DFT results

one molecule of HF on freestanding holey graphene with one carbon hexagon removed and the 6 C atoms bordering the hole exchanged for O, in its physisorption well / r2SCAN+rVV10 / largest sheet-atom displacement: 0.01 Å / net spin magnetisation: 0.00 Bohr magnetons
one HF molecule on free-standing monolayer h-BN with a triangular nine-atom hole (six B and three N) whose 9 rim atoms each carry one H, in its physisorption well on the way out / r2SCAN+rVV10 / largest sheet-atom displacement: 0.53 Å / net spin magnetisation: 0.00 Bohr magnetons